DFT results

formula & symmetry & system & method & remark & result \\
\hline
clean Mo(110) surface & - & C atom (bonded to H and 2 C, and to 2 Mo of the surface; one of 2 alike) of intact adsorbed (2,4-dimethylpentadienyl)(ethylcyclopentadienyl)ruthenium, surface coverage 0.89 nm⁻² & r²SCAN on r²SCAN+rVV10 geometries & partly dissociated, with a bond stretched by over 18% & ground-state Bader charge of C -0.41 e; Q_Bader of C (final state, incl. core-hole charge) -1.19 e; number of electrons gained by the adsorbate on core-hole formation from Bader analysis, which overestimates the charge transfer 0.83 \\
gas-phase dissociation TeEtF⁻ → TeEt + F⁻ & - & - & ωB97M-V//ωB97X-D3(BJ) & not checked against measurements & 0 K dissociation energy 1.19 eV \\
SiH3OCH(CH3)2* → SiH2OCH(CH3)2* + H* on the Si-terminated C54-TiSi2(111) surface & - & - & r²SCAN+rVV10//rev-vdW-DF2 & the same calculation in rev-vdW-DF2 missed its lab check & E_a from the adsorbed reactant 0.11 eV; transition-state level on the energy profile, with the gas-phase reactant as zero -0.64 eV \\
Ru(PF3)2(ads) → Ru(PF3)(ads) + PF3(ads) on Ru(0001) & - & - & harmonic transition-state theory on r²SCAN+rVV10//rev-vdW-DF2 & the same calculation in rev-vdW-DF2 missed its lab check on barriers; a bond is so stretched that an adsorbate may be little more than its pieces; a ligand is bound by another atom than usual; an earlier saddle may be higher & log₁₀(k_−1/s⁻¹), reverse step, per site with θ = 1 for each reacting adsorbate, T = 300 °C 3.1 \\
reaction CO2(a) → CO(a) + O(a) on PtSi(011), Si termination, b < a < c axis convention & - & - & r²SCAN+rVV10//rev-vdW-DF2 & the same calculation in rev-vdW-DF2 missed its lab check & E_a from the adsorbed reactant 0.35 eV; transition-state level on the energy profile, with the gas-phase reactant as zero -0.35 eV \\
tantalum metal (Ta) & Im-3m & interstitial Cl, Cl at its preferred site, with 6 Ta in its coordination shell & r²SCAN & - & Bader charge on Cl -1.29 e; Bader atomic volume of chlorine 14.5 Å^3 \\
bare Si(100), with buckled dimers (p(2×2)) & - & Ru atom (bonded to 9 C, and to Si of the surface) of intact adsorbed RuCp2, coverage 0.85 per nm² & HSE06 ΔSCF on r²SCAN+rVV10 geometries & not checked against measurements; partly dissociated, with a bond stretched by over 18%; less sure for a transition metal in a compound & core-level Ru 3d5/2 binding-energy shift (relative to Ru bonded to 10 C in gaseous RuCp2) 0.00 eV \\
clean W(100) surface & - & one impact of a neutral 15 eV He atom, incident along the normal, on a line that passes 1.18 Å from W at the top and 1.37 Å from W 1.5 Å below the top, slab at 0 K & r²SCAN molecular dynamics & not checked against measurements; one trajectory, not a mean & relaxed depth of the He that stays (below the host's highest atom, negative above it) 2.0 Å; distance from the He that stays to the nearest W atom (after relaxing) 1.70 Å; number of the slab's bonds left broken (between the atoms that remain, after relaxing) 1; number of new bonds in the slab (between the atoms that remain, after relaxing) 0.00 \\
V_O in a-In-Ga-Zn-O (In:Ga:Zn = 1:3:6) & - & 154-atom supercell, sample 7, E_F at the CBM, referenced to ½O2 & HSE06 (relaxed in HSE06) & a learned potential made the glass; not checked against measurements & sum of the lowest formation energy and the long-range migration barrier, charge +2 4.68 eV \\
N_O in amorphous In-Ga oxide (In:Ga = 1:1) & - & O site, pre-defect bonds to Ga of 1.85/1.88/2.04 Å, E_F = E_C, vs. ½N2 and ½O2 & HSE06 & a learned potential made the glass; not checked against measurements, and a related check on crystals missed; a single hole may be bound too weakly; one site in one model & defect formation energy E^f[X^q] for q = 0 4.59 eV \\
ordered Ge0.25Si0.75 & P-4m2 & Li at the Si position, at the 2g position of the ordered alloy, a site surrounded by 2 Si and 2 Ge atoms at 2.38 Å on average & DD-RSH-CAM & a charge may not be stable; this method missed its lab check & (0/−1) level relative to the valence band maximum 0.57 eV; (0/−1) level's depth below the conduction band minimum 0.32 eV; (−1/−2) level relative to the valence band maximum 0.74 eV; (−1/−2) level's depth below the conduction band minimum 0.16 eV \\
Sr:ZrO2 in the antipolar Pbca phase, 3.12 cation% Sr, with compensating V_O on 1.56% of O sites & - & on a (111) polar-phase template at +2% epitaxial strain, in its own energetically favored orientation, one Zr31SrO63 quasirandom configuration & HSE06 on r²SCAN+rVV10 geometries & not checked against measurements & theoretical band gap (counting any defect levels) 5.26 eV \\